Computed values

the gas-phase dissociative ionization e⁻ + Ge(SiH3)3 → Ge(SiH3)2 + SiH3⁺ + 2 e⁻; r²SCAN-D4//ωB97X-D3(BJ) (remark: not checked against measurements); thermochemical threshold energy at 0 K 10.77 eV